Calculated properties

r2SCAN meta-GGA run on amorphous In-Ga-Zn oxide (In:Ga:Zn = 3:2:1), In atom (bonded to 5 O; 2.99 Å from the defect) at an O vacancy (charge +2; the missing O was bonded to 2 In and 1 Ga; nearest metals In at 2.2 Å, Ga at 2.3 Å, In at 2.6 Å, In at 3.0 Å and Ga at 3.4 Å) (remark: such values missed their lab check, which had only other elements; a learned potential made the glass) finished: quadrupole coupling C_Q of ¹¹⁵In = 192 MHz, field-gradient asymmetry η = 0.85
LAK on r2SCAN geometries run on a-InGaZnO (In:Ga:Zn = 10:1:1), In atom (bonded to 6 O; 3.84 Å from the defect) at an O vacancy holding one H (charge -1; as H on metal; the missing O was bonded to 3 In; nearest metals Ga at 1.6 Å, In at 2.1 Å, In at 2.1 Å, In at 2.2 Å and In at 3.9 Å) (remark: such values missed their lab check, which had only other elements; a learned potential made the glass; it may ionize in a larger cell; metals trap two of the electrons, and in HSE06 such forms are almost never as stable as charge +1) finished: quadrupole coupling C_Q of ¹¹⁵In = 172 MHz
LAK on r2SCAN geometries run on reduced-density amorphous InGaZnO4 (ρ = 5.53 g cm⁻³), In atom (bonded to 6 O; 3.59 Å from the defect) at an O vacancy holding one H (charge -1; as H on metal; the missing O was bonded to 3 In and 1 Ga; nearest metals Zn at 1.4 Å, In at 1.8 Å, In at 2.3 Å, Ga at 3.0 Å and Ga at 3.5 Å) (remark: such values missed their lab check, which had only other elements; a learned potential made the glass; metals trap two of the electrons, and in HSE06 such forms are almost never as stable as charge +1; includes a lasting rearrangement of the glass) finished: quadrupole coupling C_Q of ¹¹⁵In = -123 MHz
LAK on r2SCAN geometries run on In2O3 (amorphous), In atom (bonded to 6 O; 3.98 Å from the defect) at an O vacancy (charge 0; the missing O was bonded to 3 In; nearest metals In at 1.9 Å, In at 2.4 Å, In at 3.1 Å, In at 3.7 Å and In at 3.8 Å) (remark: such values missed their lab check, which had only other elements; a learned potential made the glass; the structure isn't a minimum in HSE06; it may ionize in a larger cell; includes a lasting rearrangement of the glass) finished: quadrupole coupling C_Q of ¹¹⁵In = -156 MHz
r2SCAN meta-GGA run on a-InGaZnO (In:Ga:Zn = 2:1:1), In atom (bonded to 5 O and 1 H; to 6 O without the defect; 2.05 Å from the defect) at an O vacancy holding one H (charge -1; as H on metal; the missing O was bonded to 4 In; nearest metals In at 1.9 Å, In at 2.4 Å, In at 2.7 Å, In at 2.9 Å and In at 3.5 Å) (remark: such values missed their lab check, which had only other elements; a learned potential made the glass; it may ionize in a larger cell; metals trap two of the electrons, and in HSE06 such forms are almost never as stable as charge +1) finished: quadrupole coupling C_Q of ¹¹⁵In = -259 MHz, field-gradient asymmetry η = 0.84
r2SCAN with semicore states run on a-InGaZnO (In:Ga:Zn = 2:2:1), In atom (bonded to 6 O at 2.12 to 2.63 Å), defect-free, quenched sample 4 (remark: such values missed their lab check, which had only other elements; a learned potential made the glass) finished: quadrupole coupling C_Q of ¹¹⁵In = 315 MHz
LAK on r2SCAN geometries run on a-InGaZnO (In:Ga:Zn = 4:2:3), In atom (bonded to 5 O; 3.39 Å from the defect) at interstitial H (charge +1; as a hydroxyl; nearest metals Zn at 2.4 Å, In at 2.4 Å, In at 2.7 Å, In at 2.8 Å and In at 3.0 Å) (remark: such values missed their lab check, which had only other elements; a learned potential made the glass) finished: quadrupole coupling C_Q of ¹¹⁵In = -95 MHz
LAK on r2SCAN geometries run on a-InGaO (In:Ga = 3:1), In atom (bonded to 6 O; 3.71 Å from the defect) at an O vacancy holding one H (charge +1; as H on metal; the missing O was bonded to 3 In and 1 Ga; nearest metals In at 2.0 Å, In at 2.2 Å, In at 2.3 Å, Ga at 2.9 Å and In at 3.7 Å) (remark: such values missed their lab check, which had only other elements; a learned potential made the glass) finished: quadrupole coupling C_Q of ¹¹⁵In = 95 MHz
HSE06 on r2SCAN geometries run on a-InGaO (In:Ga = 1:1), In atom (bonded to 5 O and 1 H; to 6 O without the defect; 2.03 Å from the defect) at interstitial H (charge -1; as H on metal; nearest metals Ga at 1.7 Å, In at 2.0 Å, In at 2.7 Å, Ga at 3.0 Å and In at 3.6 Å) (remark: such values missed their lab check, which had only other elements; a learned potential made the glass; usually not the lowest form at this charge) finished: quadrupole coupling C_Q of ¹¹⁵In = -279 MHz
LAK on r2SCAN geometries run on a-InZnO (In:Zn = 1:1), In atom (bonded to 5 O at 2.03 to 2.40 Å), defect-free, quenched sample 2 (remark: such values missed their lab check, which had only other elements; a learned potential made the glass) finished: quadrupole coupling C_Q of ¹¹⁵In = 229 MHz
r2SCAN meta-GGA run on a-InGaZnO (In:Ga:Zn = 2:3:1), In atom (with a share of the trapped electrons; neighbours O at 2.32, 2.38 and 2.38 Å; nearest metal In at 3.21 Å; 2.25 Å from the defect) at an O vacancy holding one H (charge -1; as H on metal; the missing O was bonded to 2 In and 1 Ga; nearest metals Ga at 1.8 Å, In at 2.2 Å, In at 2.2 Å, Ga at 3.4 Å and In at 3.5 Å) (remark: such values missed their lab check, which had only other elements; a learned potential made the glass; it may ionize in a larger cell; metals trap two of the electrons, and in HSE06 such forms are almost never as stable as charge +1; includes a lasting rearrangement of the glass) finished: quadrupole coupling C_Q of ¹¹⁵In = -220 MHz, field-gradient asymmetry η = 0.28
LAK on r2SCAN geometries run on a-InZnO (In:Zn = 5:1), In atom (bonded to 6 O at 2.10 to 2.30 Å), defect-free, quenched sample 1 (remark: such values missed their lab check, which had only other elements; a learned potential made the glass) finished: quadrupole coupling C_Q of ¹¹⁵In = -174 MHz
r2SCAN with semicore states run on a-InGaZnO (In:Ga:Zn = 4:1:1), In atom (bonded to 5 O at 2.02 to 2.29 Å), defect-free, quenched sample 1 (remark: such values missed their lab check, which had only other elements; a learned potential made the glass) finished: quadrupole coupling C_Q of ¹¹⁵In = -266 MHz
HSE06 on r2SCAN geometries run on a-InGaZnO (In:Ga:Zn = 1:1:2), In atom (bonded to 5 O; 3.93 Å from the defect) at an O vacancy (charge 0; the missing O was bonded to 1 In, 1 Ga and 2 Zn; nearest metals Zn at 1.8 Å, Ga at 2.1 Å, In at 2.5 Å, Zn at 2.6 Å and Zn at 2.9 Å) (remark: such values missed their lab check, which had only other elements; a learned potential made the glass) finished: quadrupole coupling C_Q of ¹¹⁵In = -259 MHz
HSE06 on r2SCAN geometries run on amorphous In-Ga-Zn oxide (In:Ga:Zn = 3:1:1), In atom (bonded to 5 O; to 6 O without the defect; 2.94 Å from the defect) at interstitial H (charge -1; as H on metal; nearest metals In at 1.8 Å, Zn at 1.9 Å, Ga at 2.7 Å, In at 2.9 Å and In at 3.3 Å) (remark: such values missed their lab check, which had only other elements; a learned potential made the glass; usually not the lowest form at this charge) finished: quadrupole coupling C_Q of ¹¹⁵In = 205 MHz
LAK on r2SCAN geometries run on a-InGaO (In:Ga = 2:1), In atom (bonded to 5 O; 2.80 Å from the defect) at interstitial H (charge -1; as a hydroxyl; nearest metals Ga at 2.4 Å, In at 2.7 Å, In at 2.8 Å, In at 2.8 Å and In at 3.2 Å) (remark: such values missed their lab check, which had only other elements; a learned potential made the glass; it may ionize in a larger cell; metals trap two of the electrons, and in HSE06 such forms are almost never as stable as charge +1) finished: quadrupole coupling C_Q of ¹¹⁵In = -125 MHz
HSE06 on r2SCAN geometries run on a-InGaZnO (In:Ga:Zn = 1:3:2), In atom (bonded to 4 O and 1 H; to 5 O without the defect; 2.00 Å from the defect) at an O vacancy holding one H (charge +1; as H on metal; the missing O was bonded to 1 In and 2 Ga; nearest metals Ga at 1.8 Å, In at 2.1 Å, Ga at 2.8 Å, Ga at 3.2 Å and Ga at 3.2 Å) (remark: such values missed their lab check, which had only other elements; a learned potential made the glass) finished: quadrupole coupling C_Q of ¹¹⁵In = -145 MHz
HSE06 on r2SCAN geometries run on a-InGaZnO (In:Ga:Zn = 1:2:1), In atom (bonded to 6 O; 3.18 Å from the defect) at an O vacancy holding one H (charge -1; as H on metal; the missing O was bonded to 1 In, 2 Ga and 1 Zn; nearest metals Ga at 1.8 Å, In at 2.0 Å, In at 2.2 Å, Zn at 2.5 Å and In at 3.2 Å) (remark: such values missed their lab check, which had only other elements; a learned potential made the glass; the structure isn't a minimum in HSE06; metals trap two of the electrons, and in HSE06 such forms are almost never as stable as charge +1) finished: quadrupole coupling C_Q of ¹¹⁵In = -277 MHz
r2SCAN meta-GGA run on a-InGaZnO (In:Ga:Zn = 5:1:3), In atom (bonded to 5 O; to 6 O without the defect; 2.49 Å from the defect) at an O vacancy holding one H (charge +1; as H on metal; the missing O was bonded to 2 In, 1 Ga and 1 Zn; nearest metals Ga at 2.0 Å, In at 2.3 Å, In at 2.5 Å, Zn at 2.5 Å and In at 3.4 Å) (remark: such values missed their lab check, which had only other elements; a learned potential made the glass) finished: quadrupole coupling C_Q of ¹¹⁵In = 145 MHz, field-gradient asymmetry η = 0.81
LAK on r2SCAN geometries run on a-InZnO (In:Zn = 2:1), In atom (bonded to 6 O; 2.60 Å from the defect) at interstitial H (charge +1; as a hydroxyl; nearest metals In at 2.6 Å, In at 2.6 Å, Zn at 2.7 Å, Zn at 2.8 Å and Zn at 3.0 Å) (remark: such values missed their lab check, which had only other elements; a learned potential made the glass; includes a lasting rearrangement of the glass) finished: quadrupole coupling C_Q of ¹¹⁵In = 232 MHz